Simulation summary

crystal  system  method  remark  log10 of the uptake rate on Ru(0001) over that on H-terminated Si3N4 (150 °C)  log10 of the uptake rate on Ru(0001) over that on H-terminated Si3N4 (250 °C)  log10 of the uptake rate on Ru(0001) over that on H-terminated Si3N4 (350 °C)
bare Ru(0001) versus β-Si3N4(0001) with 6.0 Si-H and 6.0 NH per nm²  initial uptake of bis(cyclopentadienyl)ruthenium with no inhibitor, precursor at 10 Pa  transition-state theory on r2SCAN+rVV10 (no better than guessing on published processes)  this method missed its lab check on sticking probabilities; first steps on ideal surfaces, not a film's selectivity; this approach missed its lab check on selectivity; uptake on H-terminated Si3N4 may be too low; uptake on Ru(0001) may be too high  28.4  23.7  20.6